[rev-vdW-DF2] tetragonal silver indium sulfide, Al_In defect, substitution level 1/8 (remark: doubtful: it includes the strain energy of another functional's geometry): substitution energy = -1.47 eV
[DFT-PBEsol] tetragonal CdLi2S4Si [I-4], In_Si defect, substitution level 1/4: substitution energy = 2.28 eV
[DFT-r2SCAN] monoclinic ordered Hf0.125Zr0.875N [C2/m], C_N defect (site 4 of 4), substitution level 1/24: substitution energy = 1.20 eV
[DFT-PBEsol] BaPd3Ge [Imma], Au substituting for Pd (site 2 of 2), 1 in 18: substitution energy = 0.23 eV